First-principles data

non-crystalline InGaZnO<sub>4</sub> formed by cooling at 270 kelvin per picosecond, O atom (neighbours Zn at 1.91 Å (which has 3 O), In at 2.00 Å (4 O), In at 2.13 Å (5 O); 2.77 Å from the defect) at an O vacancy holding one H (charge +1; as H on metal; the missing O was bonded to 1 In, 1 Ga and 2 Zn; nearest metals Ga at 1.9 Å, Zn at 2.4 Å, Zn at 2.5 Å, In at 2.8 Å and Ga at 3.3 Å) by r2SCAN ΔSCF (remark: not checked against measurements; a learned potential made the glass; without the cell's charged background, about 0.2 eV higher per unit of positive charge) -> core-electron binding energy shift ΔCEBE of O 1s from the O mean in the defect-free film -0.04 eV